## monoclinic KTlSiSe3 (C2/m)
HSE results
calculated minimum direct band gap: 2.75 eV
bandgap calculated with spin–orbit coupling (SOC): 2.35 eV
calculated minimum direct band gap with spin-orbit coupling: 2.69 eV